Calculated properties

compound, symmetry, system, method, remark, result, experiment
trigonal TiZrSe3Te, P3m1, -, HISS, doubtful, density of electronic states g(E) within roughly 0.4 eV on either side of the Fermi level 0.121 states/eV per atom, -
orthorhombic InPt3Rh, Cmcm, "(001) surface, thickness t = 3.9 Å", r2SCAN+D3(BJ)-ATM, -, surface formation energy 2.06 J m⁻², -
rhombohedral NiSrSi2, R3m, "(11-20) surface, thickness t = 3.9 Å", HSE, doubtful, calculated lowest direct band-gap energy E_dir 0.602 eV, -
orthorhombic Al2GaPdIr2Ta3, Amm2, -, r²SCAN, -, V/N 15.6 Å^3/atom, -
trigonal Mg2SeTe, P3m1, "(11-20) surface, thickness t = 6.6 Å", r²SCAN, -, electron affinity (EA) 2.89 eV, -
tetragonal Co3Ti2Y, P4/mmm, -, r²SCAN, -, density of electronic states g(E) within roughly 0.2 eV on either side of the Fermi level 0.767 states/eV per atom, -
tetragonal SnPb7S8, I4/mmm, "In_Pb (site 1 of 2), on 1 of 14 sublattice sites", GGA-PBEsol, -, ΔE_sub 0.45 eV, -
tetragonal In2Ti4Hf2C, I4/mmm, "(101) surface, thickness t = 4.9 Å", r²SCAN, doubtful: the reference from which the result counts may be unsound, surface formation energy 1.68 J m⁻², -
orthorhombic SnHfS4, Imma, -, r²SCAN, -, conduction-band effective mass 0.24 m_e, -
rhombohedral AgMgCl3, R-3, "neutral v_Cl, 40-atom simulation cell", r2SCAN+D4, -, total spin moment per cell 1 Bohr magnetons; maximum site-projected spin moment 0.146 Bohr magnetons, -
tetragonal magnesium telluride, P42/mnm, -, GGA-PBEsol, -, E_f -0.79 eV/atom, "MgTe (wurtzite, P63mc): formation enthalpy = -209.2 kJ/mol (298 K)"
ScTi2Ga4, I4/mmm, "(101) surface, 16.6 Å film", LDA, -, work function Φ 4.64 eV, -
tetragonal InPt2Y2, P4/mbm, "(100) surface, thickness t = 11.5 Å", r2SCAN+SOC, -, work function Φ 3.14 eV, -
Sc2Hf2BiAs, Imma, -, PET-OMAD-S (machine-learned potential), -, E_f -0.66 eV/atom, -
cubic HgRbCsTe, F-43m, "neutral v_Hg, supercell size: 32 atoms, reference: pure elements", MACE-MPA-0 (machine-learned potential), -, formation enthalpy -0.04 eV, -
AgCu8In3, P3m1, -, vdW-DF2, -, density of electronic states g(E) within roughly 0.4 eV on either side of the Fermi level 0.311 states/eV per atom, -
orthorhombic ZrHfGe2, Pmc21, "(110) surface, thickness t = 9.4 Å", GGA-PBEsol, -, surface formation energy 1.96 J m⁻², -
AlCoVTi, -, "slab cut parallel to the (110) plane, with a thickness of about 8 Å", GGA-PBEsol, -, work function Φ 4.50 eV, -
trigonal Al3NiPt, P3m1, "Fe_Pt, on 1 of 6 sublattice sites", optB88-vdW, doubtful: it includes the strain energy of another functional's geometry, ΔE_sub 1.95 eV, -
MgMn2O4, Fddd, -, BLYP, -, maximum site-projected spin moment 3.414 Bohr magnetons, -
Sc2InN3, Pmmm, "neutral N vacancy (site 1 of 4), 24-atom cell, from the pure elements", SOGGA11, -, formation enthalpy 2.18 eV, -
orthorhombic platinum silicide, Pnma, "Zr_Pt, on 1 of 16 sublattice sites", HSE, -, ΔE_sub 1.09 eV, -
monoclinic Cd5Pb3S6Te2, Cm, -, r²SCAN, -, unit-cell edge length a 29.64 Å; lattice constant b 4.280 Å; unit-cell parameter c 7.310 Å, -
tetragonal Ga2Ni9As, P4/mmm, "neutral v_Ga, 48-atom simulation cell", PBEsol+DMFT, -, maximum long-time d-shell magnetic moment in the paramagnetic phase 0.245 Bohr magnetons; largest instantaneous d-shell magnetic moment 1.029 Bohr magnetons, -
monoclinic WNbHf2C4, C2/m, -, GGA-PBEsol, -, bulk modulus B_0 303 GPa, -
monoclinic NiCo2TiSi2, P21/m, "neutral Co_Ni, supercell size: 24 atoms, reference: pure elements", HSE, doubtful: it includes the strain energy of another functional's geometry, formation enthalpy 0.57 eV, -
tetragonal Ga4V2Er, I4/mmm, -, HISS, -, density of electronic states g(E) within roughly 0.2 eV on either side of the Fermi level 0.255 states/eV per atom; spin polarisation near the Fermi level 2.95 %; maximum site-projected spin moment 2.875 Bohr magnetons, -
tetragonal Cu4MnS5, I-4, "(100) surface, thickness t = 12.1 Å", HSE, doubtful: it includes the strain energy of another functional's geometry, surface formation energy 0.53 J m⁻², -
monoclinic Cr2NbSe6, C2/m, "neutral v_Cr, supercell size: 27 atoms, reference: pure elements", rVV10, -, formation enthalpy 2.75 eV, -
trigonal PtTiTe4, P-3m1, "Al_Pt, on 1 of 4 sublattice sites", PET-OMat-S (machine-learned potential), doubtful: it includes the strain energy of another functional's geometry, ΔE_sub 0.41 eV, -
monoclinic Zn6SeTe5, Pm, "neutral v_Te (site 1 of 5), 24-atom simulation cell", TASK, -, calculated largest energy gap near the Fermi level 1.239 eV; calculated energy separation between the highest filled and lowest empty states 1.239 eV, -
monoclinic Ge2Si5C, Cm, "(010) surface, thickness t = 9.2 Å", HSE, -, ionization energy 5.00 eV, -